1. MnOsSb2O6 (#14): r2SCAN+U shortest Os–O bond length 1.98 Å, shortest Sb–O bond length 2.02 Å, shortest Mn–O bond length 2.16 Å
2. Zr6C2O (Pnnm): r²SCAN real permittivity ε′ at 633 nm -0.15, dielectric loss factor ε″ at 633 nm wavelength 14
3. Sc2Pt2Sn (#15): r²SCAN mean Bader atomic volume of scandium 11.3 Å^3, mean Bader atomic volume of platinum 25.2 Å^3, mean Bader atomic volume of tin 23.2 Å^3
4. Sr2CoIrO6 (P-1): r2SCAN+U separation of the two highest valence bands in the VBM spin channel 0.00 eV
5. LiTaIr2 (#225): r²SCAN average net Bader charge per Li atom 0.84 e, average net Bader charge per Ta atom 1.68 e, average net Bader charge per Ir atom -1.26 e
6. HfRu6P4 (#187): r²SCAN formation energy per atom -0.75 eV atom⁻¹
7. GeSeS (Pmm2): r2SCAN+rVV10 modulus of elasticity in shear 13.9 GPa, E 36.2 GPa, transverse contraction ratio 0.30, calculated density 4.19 g/cm³, bulk modulus 23.1 GPa, elastic anisotropy (universal index) 21; vs lab value: GeSeS (α): density 4 g/cm³
8. MnAs2O7 (P21): r2SCAN+U shortest As–O bond length 1.66 Å, shortest Mn–O bond length 1.88 Å
9. NaAuUS3 (Cmcm): r2SCAN shifted to the HSE06 gap calculated E_onset − E_g 0.12 eV, direct absorption edge (α = 10 μm⁻¹) 2.69 eV, optical absorption coefficient for vertical transitions at a wavelength of 589 nm 0.00 per μm, photovoltaic efficiency limit of a 0.5 μm film from direct optical transitions 11.1 %
10. Ti2Mn3Al (#123): r²SCAN CIELAB lightness L* 74, a* value 2, colour coordinate b* 2, C* 3
11. ZrSi (#62): r²SCAN absorptive part of the interband relative permittivity at 0.5 eV 72, absorptive part of the interband relative permittivity at 0.75 eV 48, absorptive part of the interband relative permittivity at 1 eV 39, absorptive part of the interband relative permittivity at 1.25 eV 30, absorptive part of the interband relative permittivity at 1.5 eV 24, absorptive part of the interband relative permittivity at 2 eV 19
12. SrPdGeSi2 (#107): r²SCAN DOS at the Fermi level 0.32 per eV per atom
13. Rh2NiGe (Fmmm): r²SCAN shortest Ni–Ge bond length 2.50 Å, shortest Rh–Ge bond length 2.55 Å
14. CaAg12 (#139): r²SCAN 450 nm reflectance 82 %, 550 nm reflectance 88 %, 633 nm reflectance 90 %, 650 nm reflectance 91 %
15. BaCu2(AsO4)2 (#14): r²SCAN mean Bader atomic volume of barium 25.0 Å^3, mean Bader atomic volume of copper 10.6 Å^3, mean Bader atomic volume of arsenic 7.7 Å^3, mean Bader atomic volume of oxygen 15.1 Å^3
16. TaPt9Ga2 (#123): r²SCAN number of electrons in occupied 4p states per Ga atom 2.1, DOS-weighted average of E − E_F over occupied Ga 4p states -4.98 eV